DFT results

Calculations on dissociative electron attachment to gas-phase SbHBr yielding SbH⁻ + Br with CCSD(T)//ωB97X-D3(BJ) (remark: not checked against measurements) yield a thermochemical threshold at 0 K of 1.31 eV.